formula; symmetry; method; result
Co1 Ni2 Sn4; C2/m; DFT-r2SCAN; "density ρ 8.76 g cm⁻³; energy above the convex hull of competing phases 47 meV atom⁻¹; cohesive energy (E_coh) 3.94 eV atom⁻¹; Fermi-level density of states 0.50 per eV per atom"
corundum-type Mg₄Nb₂O₉; -; DFT-r2SCAN; "density ρ 4.39 g cm⁻³; energy above the convex hull of competing phases -16 meV atom⁻¹; cohesive energy (E_coh) 6.02 eV atom⁻¹"
As1 Nd4 Te3; Cmmm; DFT-PBEsol; "density ρ 7.22 g cm⁻³; energy above the convex hull of competing phases 4 meV atom⁻¹; Fermi-level density of states 0.44 per eV per atom"
Ni2 Si1 Zn3; Fd3̄m; DFT-r2SCAN; "density ρ 7.64 g cm⁻³; energy above the convex hull of competing phases -22 meV atom⁻¹; cohesive energy (E_coh) 3.39 eV atom⁻¹; Fermi-level density of states 0.28 per eV per atom"